Calculated properties

Formula, Symmetry, System, Theory, Computed band gap Eg [eV]
rhombohedral SbScSe₂Te, #160, -, HSE06, 0.75
NiAs-type NiTe, #194, "(112̄0) facet, 6.0 Å thick film", GGA-PBEsol, 0.00